Calculated properties

compound; symmetry; system; functional; remark; electron effective mass [electron masses]
SnSi2Ge3; Cc; -1.5% biaxial strain in the (001) plane; DFT (PBE); doubtful; 0.13